Calculated properties

TaMo3S8 (Imm2) by PBE+D3(BJ) (remark: doubtful) → D(E) averaged from about 0.4 eV below to about 0.4 eV above E$_F$ 0.229 states/eV per atom
GeN$_4$Si$_2$ (P2$_1$/m), v$_{\mathrm{N}}$[0] defect (site 1 of 4), 28-atom cell by HSE06 hybrid DFT (remark: doubtful) → cell spin magnetic moment 0.000 μB, largest on-site spin moment 0.000 μB
ordered GaSe$_{0.75}$S$_{0.25}$ (P3m1) by PBE+D3(BJ) → unit-cell edge length a 3.736 angstrom, unit-cell parameter c 15.84 angstrom
MnO$_4$Sn (P2/m), v$_{\mathrm{Mn}}$[0] defect, 24-atom cell, from the pure elements by GGA-PBEsol → energy of formation 8.94 eV